First-principles data

* RaOs2O6 (P-1): HSE06 calculated Eg^dir 1.66 eV
* Sc2ZrO5 (Cmc2_1, orthorhombic): r2SCAN calculated Eg^dir 5.06 eV